First-principles data

Gd₁₅MnO₂₄ [C2, No. 5] by hybrid DFT (HSE06) => calculated least direct gap 3.31 eV, calculated band gap with spin-orbit coupling 3.31 eV